Simulation summary

NH4FePO4·H2O (space group Pc) / r²SCAN+U+rVV10 / elastic constant C46 2.7 GPa